First-principles data

Si(100)-(2×1), with one F on each dimer atom, one impact of a neutral 25 eV F atom, incident along the normal, on a line that passes 1.31 Å from Si 2.5 Å below the top and 0.63 Å from Si 3.9 Å below the top, slab at 0 K, depths below the host's highest atom, negative above it | r²SCAN molecular dynamics (remark: the slab is thin for this impact; one trajectory, not a mean) | depth of the projectile (at 0.6 fs) -3.48 Å | depth of the projectile (at 4.5 fs) -2.85 Å | depth of the projectile (at 8.4 fs) -2.22 Å | depth of the projectile (at 12.4 fs) -1.59 Å | depth of the projectile (at 16.3 fs) -0.96 Å | depth of the projectile (at 20.1 fs) -0.33 Å
fluorinated (-111)-oriented surface of monoclinic-phase HfO₂ with fluorine at 18.3 atoms per square nanometre, one impact of a neutral 5 eV Cl atom, θ = 0°, impact point 0.1 Å from the uppermost Hf atom, impact parameter 0.54 Å to an F at +1.8 Å and 0.10 Å to an Hf at 0 Å relative to the top, Ts = 0 K, depth positive below the highest host atom, negative above | r²SCAN molecular dynamics (remark: one trajectory, not a mean) | depth of the projectile (at 1.3 fs) -4.96 Å | depth of the projectile (at 13.3 fs) -4.33 Å | depth of the projectile (at 25.4 fs) -3.71 Å | depth of the projectile (at 35.6 fs) -3.27 Å | depth of the projectile (at 42.8 fs) -3.09 Å | depth of the projectile (at 72 fs) -2.63 Å
β-phase Si₃N₄(0001), clean and reconstructed, one impact of a neutral 25 eV Ar atom, 0° incidence, aimed 0.1 Å from the midpoint of the widest opening between the uppermost atoms, line of flight 0.24 Å from a N atom lying 1.7 Å beneath the top and 1.54 Å from a Si atom lying 1.9 Å beneath the top, T_slab = 0 K, depths below the topmost host atom (negative above) | r²SCAN molecular dynamics (remark: one trajectory, not a mean) | depth of the projectile (at 1.2 fs) -1.67 Å | depth of the projectile (at 7.1 fs) -1.02 Å | depth of the projectile (at 13.1 fs) -0.37 Å | depth of the projectile (at 20 fs) 0.26 Å | depth of the projectile (at 21.6 fs) 0.38 Å | depth of the projectile (at 34.4 fs) 0.88 Å
amorphous Al₂O₃ (bare surface), one impact of a neutral 25 eV Ar atom, incident at 90° to the surface plane, undeflected path 0.79 Å from O and 0.88 Å from Al, respectively 0.6 and 1.2 Å beneath the highest host atom, depth positive below that atom, target temperature 0 K | r²SCAN molecular dynamics (remark: one trajectory, not a mean; a learned potential made the glass) | depth of the projectile (at 1.2 fs) -2.62 Å | depth of the projectile (at 7.1 fs) -1.97 Å | depth of the projectile (at 13.1 fs) -1.32 Å | depth of the projectile (at 19.5 fs) -0.68 Å | depth of the projectile (at 27.5 fs) -0.14 Å | depth of the projectile (at 31 fs) -0.03 Å
(101) face of low-cristobalite SiO₂ carrying 4.9 F atoms per nm², one impact of a neutral 25 eV Ar atom, normal incidence, impact parameters 0.67 Å to F (0.9 Å above the surface) and 1.21 Å to Si (0.6 Å below), slab at 0 K, depth measured from the topmost host atom, positive inward | r²SCAN molecular dynamics (remark: one trajectory, not a mean) | depth of the projectile (at 54.7 fs) -0.71 Å | depth of the projectile (at 102.6 fs) -0.95 Å | depth of the projectile (at 122.7 fs) -1.45 Å | depth of the projectile (at 141.4 fs) -1.99 Å | depth of the projectile (at 177.4 fs) -3.10 Å
Mo(110) covered by a half-monolayer O adlayer in threefold hollows, (2×1) periodicity, one impact of a neutral 15 eV Ar atom, 0° incidence, aimed 0.1 Å from the midpoint of the widest opening between the uppermost atoms, line of flight 1.57 Å from a Mo atom lying 0.1 Å beneath the top and 1.60 Å from another Mo atom lying 0.1 Å beneath the top, T_slab = 0 K, depths below the topmost host atom (negative above) | r²SCAN molecular dynamics (remark: one trajectory, not a mean) | depth of the projectile (at 1.3 fs) -3.86 Å | depth of the projectile (at 8.9 fs) -3.21 Å | depth of the projectile (at 16.6 fs) -2.56 Å | depth of the projectile (at 24.5 fs) -1.91 Å | depth of the projectile (at 33.1 fs) -1.27 Å | depth of the projectile (at 40 fs) -0.91 Å